Computed values

monoclinic Sb(SO4)F in Cc, No. 9; r²SCAN; D_calc 3.56 g/cm3; energy relative to competing phases -19 meV per atom; atomisation energy per atom 4.13 eV per atom
monoclinic AgP8I in P21/m, No. 11; r²SCAN; D_calc 3.30 g/cm3; energy relative to competing phases 16 meV per atom; atomisation energy per atom 3.18 eV per atom